Simulation summary

monoclinic C10H12CuN6S2 (P21/c) / DFT-HSE06 / calculated band gap 3.37 eV
hexagonal Hf6FeGe2 (P-62m) / DFT-r2SCAN / net moment 0.29 μB/atom
NaMgHg2F8 (C2/m) / DFT-r2SCAN / states at Fermi level with spin-orbit coupling 0.31 per eV per atom
triclinic Rb3AgO3 (P-1) / DFT-r2SCAN / distance to the next valence band 0.00 eV
V2O5 (Pbam) / r2SCAN + spin-orbit coupling / valence spin splitting 0.00 meV / valence spin splitting coefficient α 0.00 eV Å / conduction spin splitting 0.00 meV / conduction spin splitting coefficient α 0.00 eV Å
tetragonal PdZnIn (I4/mmm) / DFT-r2SCAN / reflectance (450 nm) 46 % / reflectance (550 nm) 54 % / reflectance (633 nm) 73 % / reflectance (650 nm) 75 %
tetragonal La2IrPd3Sb4 (P-4m2) / DFT-r2SCAN / interband ε2 (3 eV) 11 / interband ε2 (5 eV) 9.0
perovskite LaPdO3 / DFT-r2SCAN / interband ε2 (3 eV) 4.8 / interband ε2 (5 eV) 2.4